| Crystal | Symmetry | Method | Compression modulus [GPa] |
|---|---|---|---|
| strontium manganese oxide (Sr12Mn6O23) | P-1 | r²SCAN+U | 126 |